We ran transition-state theory on ωB97M-V//r2SCAN+rVV10 on the reaction O-H* + Hf(MeCp)2Me2 → O-Hf(MeCp)2Me* + CH4 (Hf(MeCp)2Me2 = dimethylbis(methylcyclopentadienyl)hafnium) at a full inhibitor layer of acetic acid (bound by AcOH + OH* → C2H3O2* + H2O; 3.4 per nm²), less one molecule per cell, on amorphous SiO2 with 4.1 OH/nm² (10 Pa gas pressure, 1.45 nm² cell) (remark: not checked against measurements; one patch of a glass that a learned potential made; the separated products may be too high; the slab has a lower form; with estimated vibrations) and found that its Arrhenius activation energy for desorption of the gaseous product at 250 °C is 0.12 eV and its decadic logarithm of the rate constant for release of the gaseous product from the surface in s⁻¹ at 250 °C is 11.8.